DFT-LDA run on WSeTe (P-6m2, No. 187), ordered, space group P-6m2, 7% unlike pairs (remark: doubtful: it includes the strain energy of another functional's geometry) finished: relative energy taking the P-6m2 atomic ordering with 0% unlike-species pairs as zero = -0.499 meV/atom